Calculated properties

Q: What does a learned potential, in random cells that it relaxed and DFT didn't give for Fe3Li4O8V (R-3m, rhombohedral) (pair: Fe Li)?
A: The energy of atomic ordering from a machine-learning force field (MLFF) is 35 meV atom⁻¹.